Sb4Al3PAs6 (No. 160) / PBEsol / average volume per atom 28.0 Å3/atom
Li9BiSb2 (No. 71), +1.5% biaxial strain in the (001) plane / SevenNet-l3i5 (machine-learned potential) / energy difference ΔE with respect to the unstrained lattice 1.822 meV per atom / half-trace of the in-plane stress tensor (compression negative) 1.046 GPa
Ga6AsP5 (C222) / PBEsol / formation energy per atom -0.39 eV/atom
CdSc2SnO6 (R3) / LDA / directionally averaged hole effective mass (harmonic mean) 1.602 m₀
PbSe (No. 217) / HSE06 / theoretical band gap 2.75 eV [measured: PbSe (halite, Fm-3m): band gap = 0.26 eV (298 K)]
IrZn2Ge (No. 194) / vdW-DF-C09 / DOS near EF (about ±0.2 eV) 0.191 states/eV per atom
V2Pt2S6TeSe (No. 1), spins ferromagnetic / HSE06+D3(BJ) / formation energy per atom -0.74 eV/atom
Cu2ZnSnSe2Te2 (No. 5), +2.25% uniaxial strain along [001] / r2SCAN / average volume per atom 25.9 Å3/atom
KLaSiSe2S2 (No. 4) / HSE06 / crystallographic density Dx 3.556 g/cc / average nearest-neighbor distance ⟨dNN⟩ 2.456 Å / lattice parameter along the a axis 6.760 Å / b-axis lattice constant 6.878 Å / lattice parameter c 9.081 Å / lattice parameter β (conventional cell) 108.7 °
Ti4AuTl3 (No. 123) / PBEsol / C33 155.4 GPa / C44 76.65 GPa / VRH Poisson's ratio 0.304 / longitudinal sound speed in the polycrystalline material 4.013 km s⁻¹ / polycrystalline transverse sound velocity 2.128 km s⁻¹ / Debye temperature from elastic wave velocities 268.0 K
Mn6GaGe (No. 123), +2% biaxial strain in the (100) plane / HSEsol (remark: doubtful) / average volume per atom 15.9 Å3/atom
Zr6Co4AgAu (No. 139), +1% uniaxial strain along [001] / r2SCAN (remark: doubtful) / largest Zr–ligand distance in the first coordination shell 3.170 Å
InBN2 (No. 156) / PBEsol / crystallographic density Dx 6.143 g/cc / average nearest-neighbor distance ⟨dNN⟩ 1.702 Å / lattice parameter along the a axis 3.040 Å / lattice parameter c 5.189 Å / In-site bond length averaged over the 4 nearest neighbours 2.077 Å
RhPtNiGa (F-43m), +0.75% biaxial strain in the (110) plane / HSE06 / theoretical band gap 0.00 eV
ZnTiGa2 (No. 123), on the lattice of MgTiGa2 / r2SCAN / compression modulus 77 GPa
hcp Al, at 5 GPa / HSE06 (remark: doubtful: it includes the strain energy of another functional's geometry) / ΔH relative to BCC -74.59 meV per atom
Tl2RuCl2Br4 (No. 12), -2.25% biaxial strain in the (010) plane / HSE06 / magnetic moment per atom 0.22 Bohr magnetons per atom
wurtzstannite Cu2ZnSnS4, +2.4% biaxial strain in the (010) plane / PBEsol / energy difference ΔE with respect to the unstrained lattice 8.823 meV per atom / half-trace of the in-plane stress tensor (compression negative) 3.082 GPa
Ba2BiSbO6 (No. 148), -1% biaxial strain in the (0001) plane / PBEsol+D3 / theoretical direct gap Eg,dir 2.817 eV
Sn2AsTeSe3 (C2) / PBEsol / formation energy per atom -0.21 eV/atom
MoCo2B4 (No. 71) / WC / theoretical band gap 0.00 eV
MgHgPb2As4 (I-4) / MACE-MPA-0 (machine-learned potential) / formation energy per atom 0.03 eV/atom
HfTaNbWC4 (No. 8), -1.5% uniaxial strain along [001], other dimensions held / r2SCAN / average nearest-neighbor distance ⟨dNN⟩ 2.194 Å / smallest first-neighbour distance of tantalum 2.191 Å / largest Ta–ligand distance in the first coordination shell 2.236 Å
Sn5STe4 (Imm2), +3% biaxial strain in the (100) plane / PBEsol / average volume per atom 31.3 Å3/atom
Ag2PbMo2O8 (No. 166) / AM05 / directionally averaged hole effective mass (harmonic mean) 0.813 m₀
CsTaAs2O8 (No. 12), -0.5% biaxial strain in the (010) plane / r2SCAN / energy difference ΔE with respect to the unstrained lattice 0.255 meV per atom / half-trace of the in-plane stress tensor (compression negative) -0.216 GPa
MgLa4Ag2Zn (R-3m) / PBEsol / compression modulus 50 GPa
AuBiOS (No. 67) / r2SCAN / spectral reflectance at 589 nm 34.78 % / real refractive index (589 nm) 3.699 / optical extinction coefficient at a wavelength of 589 nm 0.777 / real refractive index (193 nm) 1.500 / optical extinction coefficient at a wavelength of 193 nm 2.199
ordered In0.75Ga0.25S (No. 8), -2% biaxial strain in the (100) plane / r2SCAN+D3(BJ) / lattice parameter along the a axis 16.44 Å / b-axis lattice constant 3.715 Å / lattice parameter c 6.465 Å / crystallographic density Dx 4.603 g/cc / average nearest-neighbor distance ⟨dNN⟩ 2.427 Å / smallest first-neighbour distance of indium 2.473 Å
MnPt5Co6 (No. 65) / r2SCAN / magnetic moment per atom 1.44 Bohr magnetons per atom
Au, +1.5% biaxial strain in the (111) plane / r2SCAN / DOS near EF (about ±0.2 eV) 0.271 states/eV per atom / ⟨vF⟩ 14.25 10⁵ m/s / half-trace of the in-plane stress tensor (compression negative) 1.145 GPa
ordered Ba0.75Ca0.25S (No. 123) / GW (G₀W₀@r2SCAN) / theoretical band gap 3.58 eV